Q: What does PBEsol on rescaled r2SCAN geometries give for a free-standing 2.4 nm thick (111) film of Al2Sc (Fd-3m) (21 atomic layers, both faces Al-terminated and cut 1.64 Å above the next Sc layer, 300 K, current along [1-21]) (remark: not checked against measurements)?
A: The conductance per unit width in the ballistic limit is 13.5 G₀/nm, the Sharvin conductance per unit area is 0.437 ×10¹⁵ S/m², the ballistic conductance per area normalized to the bulk value is 0.799 and the conductivity normalised by its bulk value at the same constant τ is 0.637.